optB88-vdW gives HfO₆Pb₂Sn in P4/mmm, #123 (remark: doubtful: it includes the strain energy of another functional's geometry) a formation enthalpy of -2.23 eV per atom.

DFT (LDA) gives CoGeIrSi in Pmn2₁, #31 a formation enthalpy of -0.48 eV per atom.

DFT (LDA) predicts that AlBNP in P3m1, #156 has a formation enthalpy of -0.51 eV per atom.

MACE-MPA-0 (machine-learned potential) gives CsOSeTi in Pmm2, #25 (remark: doubtful: it relaxed to a cell whose proportions differ from the given one's by over 8%) a formation enthalpy of -1.61 eV per atom.

MACE-MPA-0 (machine-learned potential) gives In2Sc4AlN7 in Imm2 a formation enthalpy of -1.15 eV per atom.

DFT-PBE predicts that Ag₂BrCl₃Na₂ in Pmm2, #25 has a formation enthalpy of -1.11 eV per atom.

DFT-PBEsol predicts that Zr6AlSiC4 in P-6m2 has a formation enthalpy of -0.86 eV per atom.

DFT-PBE predicts that AlInN₃Sc in Cm, #8 (Cm atomic arrangement with 29% mixed pairs) has a formation enthalpy of -0.94 eV per atom.